{"formula": "TlFePdF6", "sg": "Pmmm", "xc": "r²SCAN+U", "volume per atom [Å^3/atom]": 15.6}
{"formula": "rubidium sodium iron sulfide Rb2NaFe2S4", "sg": "#12", "xc": "r2SCAN meta-GGA", "volume per atom [Å^3/atom]": 26.2}